First-principles data

Formula  Symmetry  System  Theory  Remark  Calculated electronic band gap [eV]  measured
Pb$_{3}$S$_{2}$Se  I4/mmm, tetragonal  -1% equibiaxial strain in (001)  revPBE  -  0.27  -
tantalum vanadium carbide Ta$_{2}$VC$_{3}$  I4/mmm, tetragonal  +0.75% equibiaxial strain in (001)  DFT (r2SCAN)  -  0.00  -
monoclinic TiO  C2/m  -2% biaxial strain in the (001) plane  DFT (PBE)  -  0.00  -
rock-salt ScSe  -  -  DFT-LDA  -  0.00  -
indium gallium aluminum oxide In$_{2}$GaAlO$_{6}$  R3, rhombohedral  -1.5% [11-20] uniaxial strain  HSE06@PBE  -  3.80  -
NaLiY2Se4  Cm  on the lattice of NaLiY2S4  HSE06@PBE  -  1.87  -
NaBiZr2O6  P4mm  -  mBJ  -  4.14  -
ordered Bi$_{2}$S$_{0.5}$Se$_{2.5}$  -  two-dimensional crystal  DFT (r2SCAN)  -  1.19  -
cubic TeZn  -  -  GW (G0W0@PBE)  -  2.27  band gap = 2.25 eV (zinc blende)
wurtzite BeO  -  -1.5% [0001] uniaxial strain  DFT (PBEsol)  -  7.50  unstrained BeO (wurtzite, P63mc): band gap = 10.59 eV
lithium iron zinc arsenide LiFe$_{2}$ZnAs$_{2}$  Pmma, orthorhombic  (001)-plane biaxial strain: +2%, cell clamped out of plane  DFT-LDA  -  0.00  -
intermetallic AuAl  P2$_{1}$/m, monoclinic  -  PBE+D4  -  0.00  band gap = 0 eV (monoclinic B31, metallic, no gap)
ordered Ge$_{0.125}$Si$_{0.875}$  Pmm2, orthorhombic  -  DFT (PBE)  -  0.52  -
ordered Mg$_{0.5}$Zn$_{0.5}$O  P4/mmm, tetragonal  uniaxially strained by +2% along [100], zero transverse strain  GW (G0W0@PBE)  -  3.42  Mg0.5Zn0.5O (alloy): band gap = 4.5 eV (film, metastable solid solution)
PbMg2SeTe2  Imm2  +2% uniaxial strain along [010]  HSE06@PBE  -  1.79  -
YScTa2O8  Cm, No. 8  fixed LaScTa2O8 cell  hybrid DFT (HSE06)  -  5.09  -
scandium cobalt carbide Sc$_{3}$CoC$_{4}$  Immm, orthorhombic  +2% equibiaxial strain in (001)  SCAN  -  0.00  unstrained Sc3CoC4 (Immm): band gap = 0 eV (a metal, no gap)
intermetallic NiCu  Cmmm, orthorhombic  -  rev-vdW-DF2  -  0.00  -
tin silicide SnSi$_{11}$  P3m1, trigonal  (0001)-plane biaxial strain: -2.25%, cell clamped out of plane  GFN1-xTB (tight binding)  -  0.00  -
CsCl-type AgI  -  -  GFN1-xTB (tight binding)  -  0.54  AgI (phase not stated): band gap = 2.8 eV (direct)
intermetallic Lu$_{2}$CuGa$_{8}$  P4/mmm, tetragonal  -  r2SCAN+SOC  -  0.00  -
SrEuAl8  Cmmm  -4.5% biaxial strain in the (001) plane  DFT (PBE)  -  0.00  -
intermetallic Nb$_{2}$W$_{5}$  C2/m, monoclinic  +2% [100] uniaxial strain  DFT (PBEsol)  -  0.00  -
CuPt-type In$_{0.5}$Ga$_{0.5}$As  -  +2.4% equibiaxial strain in (0001)  PBE0  doubtful: the run may have ended in a false, metastable or unconverged electronic or spin state  0.96  In0.5Ga0.5As (alloy): band gap = 0.8 eV (polycrystal, 100 K, direct, n = 5e16 to 2.5e18 cm-3, photoconductivity)